crystal, space group, case, functional, remark, energy stored in the relaxed damage [eV]
cubic gallium antimonide, F-43m, "gallium recoil atom, one simulation of a primary knock-on atom with 4 bonds to antimony, 0 K cell of 144 atoms, launched with 6.31 eV roughly 3° off [-1-1-1] and 68° from head-on toward a bonded neighbor, launch line passing 2.3 Å from the antimony atom 4.5 Å ahead", HSE06 on r2SCAN geometries, not checked against measurements, 4.66
cubic boron nitride, F-43m, "nitrogen recoil atom, 56.3 eV PKA bonded to 4 B, 184-atom supercell, 0 K, recoil along [0.32 -0.48 1], 26° from the direction to a bonded neighbor, impact parameter 0.6 Å relative to the N atom 4.4 Å ahead, single trajectory", PBEsol on r2SCAN geometries, not checked against measurements, 14.76